Calculations on polar orthorhombic (Pca21) Hf0.75Zr0.25O2 with Ti on 6.25% of the cation sites (stress-free, one quasi-random Hf23Zr7Ti2O64 cell) with r2SCAN+rVV10 yield an ECN of Ti of 6.0, a mean bond length at Ti sites of 2.021 Å, an ECN of Hf of 6.8, a mean bond length at Hf sites of 2.130 Å, an ECN of Zr of 6.8 and a mean bond length at Zr sites of 2.141 Å.